Simulation summary

PbTaNbO6 (lead tantalum niobium oxide) (Cm) by LDA → CBM effective mass 1.00 m_0
Heusler Co2FeSi, -2.4% uniaxial deformation along [001] by PBEsol → theoretical band-gap energy 0.00 eV
Cs2SrPb2Se4 (C2/m), -1% biaxial strain in the (001) plane by HSE06 → theoretical lowest direct bandgap 1.715 eV, energy relative to the unstrained structure 0.937 meV/atom, average in-plane stress (σxx + σyy)/2 (tensile > 0) -0.408 GPa
InGa3AsBi3 (Amm2) by r²SCAN → longest Ga–neighbour distance in the first coordination sphere 2.785 Å
LaAlIn2O6 (lanthanum aluminum indium oxide) (R-3) by PBEsol → E_form -2.37 eV atom⁻¹
PbZrO3 (P21/m), at 4 GPa by PBEsol → theoretical lowest direct bandgap 2.862 eV
KScS2 (potassium scandium sulfide) (P-3m1) by rMS-RPBEl → theoretical band-gap energy 2.27 eV
HgMg3Se3Te (P3m1), -2.4% biaxial strain in the (11-20) plane by HSE06 → theoretical band-gap energy 1.29 eV
CdZn3Se3Te (R3m) by PBEsol → V/N 25.1 A^3/atom
SnMoO4 (I41md) by r²SCAN (remark: not the ground state) → E_form -1.92 eV atom⁻¹
Fe2InB2 (Cmmm) by PBEsol (remark: not the ground state) → V/N 10.1 A^3/atom
CaF2-type PtAl2, -1.2% uniaxial deformation along [111] by r²SCAN → lattice constant a 5.898 Å, density 8.066 g/cm³, average nearest-neighbor distance 2.544 Å, minimum first-shell coordination distance d_min of Al 2.544 Å, longest Al–neighbour distance in the first coordination sphere 2.557 Å, average transverse strain 0.419 %; vs measured: unstrained PtAl2 (Fm-3m): density 7.963 g/cm³ (X-ray); unstrained PtAl2 (fluorite, Fm-3m): a = 5.91 Å (298 K)